{"compound": "W₃Ge₂Si₄", "space_group": "C2/m", "method": "rev-vdW-DF2", "energy of formation [eV per atom]": -0.06}